According to DFT-r2SCAN, the Hf-vacancy pair (HfLa–VLa) in A-lanthanum sesquioxide (net charge -2, at the O lattice position having 4 La atoms 2.37 to 2.45 Å away) (remark: such values missed their lab check, which had only other elements) has a La 3d EB(defective) − EB(pristine) in the initial-state picture for an atom 2.3 Å from the defect centre of -0.22 eV, a La 3d EB(defective) − EB(pristine) in the initial-state picture for an atom 3.1 Å from the defect centre of -0.30 eV, a La 3d EB(defective) − EB(pristine) in the initial-state picture for an atom 3.6 Å from the defect centre of -0.20 eV, a La 3d EB(defective) − EB(pristine) in the initial-state picture for an atom 4.7 Å from the defect centre of -0.24 eV, a La 3d EB(defective) − EB(pristine) in the initial-state picture for an atom 5.2 Å from the defect centre of -0.49 eV and a La 3d EB(defective) − EB(pristine) in the initial-state picture for an atom 5.5 Å from the defect centre of -0.44 eV. According to r2SCAN+rVV10, the reaction O-H* + SiF4 → O-SiF3* + HF (first ligand exchange) on (0001) surface of α-Al2O3, hydroxylated with 15.3 bridging OH per nm² (A_cell = 1.37 nm²) (remark: not checked against measurements; includes a rearrangement of the surface) has a pre-reaction adsorption energy (negative = energetically favorable) of -0.90 eV. At the LAK on r2SCAN geometries level, an O atom (bonded to 1 In and 2 Ga; to 2 In and 2 Ga without the defect; 2.63 Å from the defect) at interstitial H (charge +1; as a hydroxyl; nearest metals Ga at 2.4 Å, Zn at 2.4 Å, Zn at 2.6 Å, In at 2.6 Å and In at 2.7 Å) in amorphous indium gallium zinc oxide with an atomic ratio of In:Ga:Zn = 3:2:1 (remark: such values missed their lab check; a learned potential made the glass) shows a ¹⁷O quadrupole coupling constant (C_Q) of 4.82 MHz. According to DFT-HSE06, Bi on the Zr site (BiZr) in baddeleyite (zirconium(IV) oxide) (μ_tot(q = 0) = 1 μB, μ_tot(q = -1) = 0 μB) (remark: one charge is never the lowest (negative U); such values missed their lab check) has an E_rel (q = 0, from the q = -1 geometry) of 0.85 eV, a Huang–Rhys factor S for relaxation in charge state 0 from the geometry of charge state -1 of 14, a ħΩ (charge 0, 0/-1 configuration coordinate) of 54 meV, an E_rel (q = -1, from the q = 0 geometry) of 0.93 eV, a Huang–Rhys factor S for relaxation in charge state -1 from the geometry of charge state 0 of 15 and a ħΩ (charge -1, 0/-1 configuration coordinate) of 54 meV. At the HSE06 ΔSCF on r2SCAN+rVV10 geometries level, a C atom (bonded to 2 H, N and C; C-N 1.50 Å, C-C 1.52 Å; one of 2 alike) of intact adsorbed Hf(NEtMe)4 on bare Si(100), with buckled dimers (p(2×2)) (coverage 0.42 per nm²) (remark: its lab check passed, but had no case like this) shows a C 1s BE (vs. E_vac of the adsorbate-free surface, one-point calibration to experiment) of 290.93 eV. According to LAK on r2SCAN geometries, an O atom (bonded to 3 In and 1 Ga at 1.98 to 2.37 Å) in In-Ga-O in the amorphous phase (In:Ga at. ratio 1:2) (pristine, quenched model 7) (remark: such values missed their lab check; a learned potential made the glass) has a ¹⁷O quadrupole coupling constant (C_Q) of 3.02 MHz. According to PBE0-D3(BJ)/SMD//B3LYP-D4, acid-assisted Si–F hydrolysis of Si(OH)3-F in water (acid: H3O⁺) (4 added explicit waters, c(etchant) = 1 mol/L, along the associative path) (remark: this method missed its lab check; the change with temperature is unreliable; probably too high, as the hydronium must stay beside the bond) has a base-10 logarithm of the per-bond Eyring rate in s⁻¹ at 80 °C and an etchant concentration of 1 mol L⁻¹ of -1.8 and a base-10 logarithm of the per-bond Eyring rate in s⁻¹ at 160 °C and an etchant concentration of 1 mol L⁻¹ of -1.1. According to HSE06 on r2SCAN geometries, an O atom (neighbours Ga at 1.80 Å (which has 3 O), Ga at 1.86 Å (4 O), Zn at 1.99 Å (4 O); 2.76 Å from the defect) at an O vacancy (charge +2; the missing O was bonded to 2 Ga and 1 Zn; nearest metals Ga at 2.1 Å, Zn at 2.6 Å, Zn at 3.0 Å, Ga at 3.3 Å and Zn at 3.4 Å) in Ga-Zn-O in the amorphous phase (Ga:Zn at. ratio 1:5) (remark: such values missed their lab check; a learned potential made the glass) has a ¹⁷O quadrupole coupling constant (C_Q) of 5.52 MHz and a quadrupolar asymmetry of 0.53.